{"compound": "Rh(211) with adsorbed CCCO", "method": "rev-vdW-DF2", "shortest C-Rh distance (adsorbate C, surface Rh) [Å]": 1.99, "intramolecular C–C bond length of the adsorbed species [Å]": 1.42, "d(C–O) in the adsorbate [Å]": 1.19}